First-principles data

1. Al3 In1 P4 in P-43m: GGA-PBEsol V/N 21.6 A^3/atom
2. ZrO2 in P42/nmc: LDA (remark: doubtful: it includes the strain energy of another functional's geometry) ΔHf -3.83 eV/atom; vs observed: ZrO2 (baddeleyite, P21/c): formation enthalpy = -1097.5 kJ/mol (298.15 K)
3. WMoS2Se2 in P-6m2: GFN1-xTB (tight binding) V/N 18.2 A^3/atom
4. In3 S1 Se2, 2D slab, in-plane εxx = εyy = +0.5%: rSCAN (remark: doubtful) E_vac − E_VBM 6.40 eV
5. GeZn2O3 in Cm: GGA-PBEsol effective mass of electrons 0.46 m₀
6. Fe4 S1 Te3 in Pmm2, (100)-plane biaxial strain: +2%: GGA-PBEsol (remark: doubtful) longest Te–X distance (X = first-shell neighbor) 2.561 Å, ε⊥ (normal to the (100) plane) -0.815 %
7. Mg1 O2 Zn1 in R3m: GGA-PBEsol length of lattice vector a 3.234 Å, unit-cell parameter c 15.71 Å, ρ 4.260 g/cc, ⟨dNN⟩ 1.969 Å, minimum distance from Mg to its nearest neighbors 1.965 Å, longest Mg–X distance (X = first-shell neighbor) 1.977 Å
8. Ge1 Mn1 S2 in C2/m: GGA-PBE ρ 4.276 g/cc, ⟨dNN⟩ 2.616 Å, length of lattice vector a 6.474 Å, b-axis length 3.735 Å, unit-cell parameter c 6.535 Å, conventional unit-cell parameter β 109.5 deg